{"formula": "low-density a-InGaZnO₄ (ρ = 5.24 g/cm³)", "case": "O atom (bonded to 3 Ga; 3.04 Å from the defect) at an O vacancy holding one H (charge -1; as H on metal; the missing O was bonded to 2 In and 1 Ga; nearest metals In at 1.6 Å, In at 2.0 Å, In at 2.9 Å, In at 3.5 Å and Ga at 3.5 Å)", "xc": "r2SCAN", "remark": "not checked against measurements; a learned potential made the glass; metals trap two of the electrons, and in HSE06 such forms are almost never as stable as charge +1; without the cell's charged background, about 0.2 eV higher per unit of positive charge; with the core hole its sign may differ", "initial-state ΔBE(O 1s) vs. the O mean in the defect-free film [eV]": 0.77, "initial-state chemical shift of the O 1s XPS binding energy from the same atom's defect-free value [eV]": 0.14}